the reaction Mo(CH2CHCH2)Cp(CO)2* + O* → Mo(CH2CHCH)Cp(CO)2* + OH* on Mo(110) precovered with 9.1 O per nm² (periodic surface cell of 1.75 square nanometres) was studied in harmonic transition-state theory on r2SCAN+rVV10//rev-vdW-DF2 (remark: the same calculation in rev-vdW-DF2 missed its lab check on clean surfaces' barriers; the layer rearranges into a higher form than its reference, and a lower one may exist; may be too fast, as any rise to the separated fragments isn't counted), where its log10 of the forward rate constant in s⁻¹ at 200 °C, per site at unit coverages equals -4.4, its log10 of the forward rate constant in s⁻¹ at 300 °C, per site at unit coverages equals -1.4 and its log10 of the forward rate constant in s⁻¹ at 400 °C, per site at unit coverages equals 0.7.
Within r2SCAN on HSE06 geometries, the iron–germanium complex (Fe_Ga–Ge_Ga) in beta-gallium oxide (C2/m, #12) (charge 0, spin 2, on the Ga site with 4 O at a mean 1.84 Å and the Ga site with 6 O at a mean 2.00 Å, about C1 symmetry, nucleus: O with 2 Ga at 1.79 to 1.90 Å and 1 Fe at 2.06 Å, 2.06 Å from the atom with the most spin) (remark: in a test radical the isotropic part was over 25% off the all-electron value) is found to have an isotropic ¹⁷O HFCC of -13.1 MHz and an anisotropic part b of the ¹⁷O hyperfine interaction (A∥ = a_iso + 2b) of -1.87 MHz.
Within r2SCAN, Be-doped InAlP2 (P-4m2, 1.4×10²¹ cm⁻³, 12.5% of Al sites substituted) (chemically ordered alloy, ordered neutral dopants, lattice constants fixed at pristine r2SCAN values, dopant site symmetry -42m) (remark: not checked against measurements) is found to have an average distance from Be to its nearest neighbors of 2.255 angstrom, a magnitude of the Be off-centring from the lattice site of 0.00 angstrom and a ⟨dNN⟩ of the replaced atom in the pure host of 2.389 angstrom.
Within r2SCAN+rVV10, GaN(10-10), with one F on each top Ga and one H on each top N, after adsorbing 6.1 HF per nm² (0.99 nm² cell) (remark: a rebuilt layer, which a real surface needn't reach) is found to have a q_F from Bader charge analysis, averaged over added F with 2 Ga in the first coordination shell of -0.77 e and an average F-Ga distance for added F with 2 bonded Ga neighbors of 1.953 angstrom.
the second Si–N cleavage intermediate of SiF3-NHSiF3 (SiN_x cluster model) in aqueous medium with H3PO4 as the attacking reagent (3 further explicit waters, etchant at 1 mol/L, associative path; at this point: adduct) was studied in B3LYP-D4/C-PCM, where its Si–N distance to the leaving group equals 1.784 angstrom.
An O atom (bonded to 3 In and 1 Zn; 3.84 Å from the defect) at an O vacancy holding one H (charge +1; as H on metal; the missing O was bonded to 1 Ga and 3 Zn; nearest metals Zn at 1.7 Å, Zn at 2.1 Å, Ga at 2.7 Å, Zn at 2.7 Å and Ga at 3.5 Å) in amorphous In-Ga-Zn oxide (In:Ga:Zn = 1:3:6) was studied in r2SCAN (remark: not checked against measurements; a learned potential made the glass; without the cell's charged background, about 0.2 eV higher per unit of positive charge; with the core hole its sign may differ), where its initial-state O 1s core-level binding energy shift relative to the O average in the defect-free film equals -0.13 eV and its O 1s binding energy shift in the initial-state approximation, relative to the same atom without the defect equals 0.03 eV.
Interstitial Rh in α-Al2O3 (R-3c) (in its lowest form at each charge) was studied in DD-r2SCAN (remark: the supercell may bias an open shell's anisotropy; not checked against measurements), where its change in formation energy per unit tensile biaxial strain in the (001) plane for charge state +1 with the Fermi level at the valence band maximum equals -280 meV/% and its formation energy change per unit tensile strain under [100] uniaxial stress, q = +1, EF at the valence band maximum equals -99 meV/%.
a bilayer of HfSSe (Se-Hf-S from the bottom) on ZrS2 in AbC BaC stacking (sites lettered from the bottom, anions in capitals, strained to a common lattice) was studied in optB86b-vdW (remark: not checked against measurements), where its change in electrostatic potential from the bottom vacuum to the top vacuum equals -33.9 mV, its rigid-layer shear (C) mode frequency equals 14.1 1/cm and its ω_LBM (rigid layers) equals 33.9 1/cm.
Within transition-state theory on RPBE//r2SCAN+rVV10, the reaction O-H* + O-SiHCl2* → (O)2SiHCl* + HCl (later ligand exchange; following O-H* + SiHCl3 → O-SiHCl2* + HCl; the grafted Si is bonded to one O of the surface) on amorphous InGaZnO4 surface bearing 6.9 OH groups per nm² (1.16 nm² simulation cell) (remark: r2SCAN+rVV10 missed its lab check on barriers; may be largely strain; one patch of a glass that a learned potential made) is found to have a log10(k/s⁻¹) at 100 °C of 0.6, a log10(k/s⁻¹) at 200 °C of 3.0, a log10(k/s⁻¹) at 300 °C of 4.5 and a log10(k/s⁻¹) at 400 °C of 5.5.
Within PBE0-D3(BJ)/SMD//B3LYP-D4 with no outer waters, the aqueous conversion of [Hf(C6H4O2)2(H2O)3] (distorted pentagonal bipyramidal, singlet, ligand bound by 4 phenolic O) to [Hf(C6H4O2)(C6H5O2)(OH)(H2O)3] (pentagonal bipyramidal, singlet, ligand bound by 3 phenolic O, protonated at phenolic O) (balanced by liquid water; ligand, in any protonation state: catecholate) (remark: not checked against measurements) is found to have a standard Gibbs energy change (ΔG°, 25 °C) of 11.8 kJ mol⁻¹.
gaseous AlHMe (name: hydrido(methyl)aluminium) was studied in binary-encounter-Bethe (BEB) theory on Hartree-Fock orbitals with an ωB97M-V threshold (remark: this method missed its lab check), where its σ_max (total electron-impact ionization) equals 7.25 Å².
interstitial H in amorphous Sn-Zn oxide (Sn:Zn = 1:1) (155-atom sample no. 2) was studied in HSE06 (relaxed in HSE06) (remark: a learned potential made the glass; the activation energy is too high, to judge by measurements on In-Ga-Zn oxides), where its Em (long-range, from the deepest site), q = +1 equals 1.19 eV.
the reaction AlH(CH3)2* → AlH(CH3)* + CH3* on Al-terminated RuAl(100) precovered with 1.9 tmm per nm² (1.07 nm² cell, tmm: trimethylenemethane) was studied in harmonic transition-state theory on RPBE//rev-vdW-DF2, where its log10 kf(200 °C) in s⁻¹ equals 1.4, its log10 kf(300 °C) in s⁻¹ equals 3.4, its log10 kf(400 °C) in s⁻¹ equals 4.9, its log10(k_rev/s⁻¹) at 300 °C, per site at unit coverages equals 6.1 and its decadic logarithm of the reactive sticking coefficient at 300 °C in the absence of blocking by the layer equals -7.1.
Within rev-vdW-DF2, the band of the Si-O stretch of OH bonded to Si (mixed with the bend of OH bonded to Si; motion of the slab's own bonds; one mode per cell) at the reacting site after the step O-H* + (O)2MoCl3* → (O)3MoCl2* + HCl (earlier: MoCl5 binds at O-H and loses Cl as HCl, then the grafted group loses Cl as HCl to another O-H) on a-SiO2 terminated by OH at an areal density of 4.1 nm⁻² (slab model with a cell area of 1.5 nm²) (remark: not checked against measurements; one small patch, and a learned potential made the glass; the product may have lower forms) is found to have an IIR per cell (E ⊥ surface) of 9.6 km/mol.
Within optB88-vdW//rev-vdW-DF2, H2 adsorbed on the mixed aluminum/rhodium-terminated (110) face of RhAl already covered with 6.9 chlorine atoms per square nanometer (periodic surface cell of 1.01 square nanometres) (remark: the same calculation in rev-vdW-DF2 missed its lab check on clean surfaces; it may split as it lands) is found to have an adsorption energy penalty vs. the clean surface (positive = weaker binding) of 0.14 eV.
the reaction Al(CH3)2Cl* → Al(CH3)Cl* + CH3* on Al-terminated γ-TiAl(110) precovered with 17.5 Al per nm² (1.37 nm² cell) was studied in optB88-vdW//rev-vdW-DF2 (remark: the same calculation in rev-vdW-DF2 missed its lab check on clean surfaces' barriers; the barrier may be too high, as the path starts above the reactants' lowest state), where its ETS relative to the gas-phase reactant equals -0.59 eV and its change in transition-state energy from the clean surface, with both energies relative to the gas equals 0.61 eV.
The removal of one surface atom as Ti(g) on rearranged bare C54-TiSi2(001) carrying 0.6 adsorbed O per nm² (in-plane supercell area: 1.57 nm2) was studied in r2SCAN+rVV10 (remark: not checked against measurements; a rebuilt layer, which a real surface needn't reach; an upper bound), where its ΔE_rem (minimum over sites found, any ligands supplied by the surface) equals 7.21 eV.
the reaction Hf(CpH)(NH2)Cl2* → Hf(CpH)Cl2* + NH2* on Hf/N-terminated HfN(100) was studied in rev-vdW-DF2 (remark: this method puts whole depositions too far uphill), where its ΔE of reaction with adsorbates at infinite separation equals 0.52 eV.
Within r2SCAN, C11b MoSi2 with S substituted on Si sites at the (114)[1-10] symmetric tilt grain boundary (solute on the Si site 3.5 Å away from the interface plane, boundary area of 0.81 nm² per solute atom) (remark: not checked against measurements) is found to have an E_seg vs. substitutional solute in bulk MoSi2 (E_seg < 0: segregation favored) of -0.35 eV.
the reaction SiH3Cl* → SiH3* + Cl* on Si-terminated IrSi(011) (axes b < a < c) precovered with 4.4 PF3 per nm² (periodic surface cell of 1.57 square nanometres) was studied in harmonic transition-state theory on rev-vdW-DF2 (remark: this method missed its lab check on clean surfaces' barriers; an adsorbed state may be short-lived; only an estimate, as no saddle converged), where its log10(k_rev/s⁻¹) at 300 °C, per site at unit coverages equals 2.5.
An O atom (bonded to 2 Ga and 1 Zn; 3.49 Å from the defect) at an O vacancy (charge 0; the missing O was bonded to 3 Ga; nearest metals Ga at 1.5 Å, Ga at 1.6 Å, Ga at 2.3 Å, Ga at 3.4 Å and Ga at 3.4 Å) in amorphous Ga-Zn oxide (Ga:Zn = 5:1) was studied in r2SCAN (remark: such values missed their lab check; a learned potential made the glass), where its ¹⁷O QCC (C_Q) equals 4.21 MHz and its quadrupole asymmetry parameter η equals 0.87.
Within PBE0-D3(BJ)/SMD//B3LYP-D4 with no outer waters, the aqueous conversion of [Ba(C2H5O7P2)(H2O)6]⁻ (distorted dodecahedral, singlet, ligand bound by 2 phosphoryl O, protonated at alcohol O and phosphoryl O) to [Ba(C2H5O7P2)(H2O)5]⁻ (dodecahedral, singlet, ligand bound by 3 phosphoryl O, protonated at alcohol O and phosphoryl O) (balanced by liquid water; ligand, in any protonation state: 1-hydroxyethane-1,1-diphosphonate) (remark: not checked against measurements) is found to have a standard Gibbs energy change (ΔG°, 25 °C) of -6.7 kJ mol⁻¹.
Within rev-vdW-DF2, *HCOOH → *COOH + *H on C2H5*-precovered Ru(0001), 4.9 C2H5* nm⁻² (periodic surface cell of 1.02 square nanometres) (remark: this method missed its lab check on clean surfaces' barriers; the layer has a lower arrangement that the search missed; the search may have missed a lower arrangement of the layer; the barrier may be far too high, as the top wasn't joined to the reactant; any barrier to entering the layer is left out; no saddle, as the path falls straight to the products) is found to have a peak energy of the proposed reaction pathway with respect to the gaseous reactant of -0.42 eV.
Within transition-state theory on rev-vdW-DF2//r2SCAN+rVV10, the reaction GeH3SiH3(g) → GeH2SiH3* + H* (dissociative adsorption) at neighbouring atoms of two dimers in one row (bare Si and bare Si) on (2×1) reconstruction of clean Si(001) (computational cell spanning 2.36 nm^2) (remark: r2SCAN+rVV10 missed its lab check on barriers) is found to have a log10 of the pseudo-first-order rate constant (s⁻¹) for reaction of a free site with the gas at 1 Torr and 400 °C of 3.7, a log10 of the pseudo-first-order rate constant (s⁻¹) for reaction of a free site with the gas at 1 Torr and 600 °C of 3.0, a log10 of the pseudo-first-order rate constant (s⁻¹) for reaction of a free site with the gas at 1 Torr and 800 °C of 2.7, a log10 of the pseudo-first-order rate constant (s⁻¹) for reaction of a free site with the gas at 1 Torr and 1000 °C of 2.4, a base-10 log of the elementary-step rate constant, in s⁻¹, from the adsorbed initial state at 400 °C of 10.0 and a base-10 log of the elementary-step rate constant, in s⁻¹, from the adsorbed initial state at 600 °C of 10.4.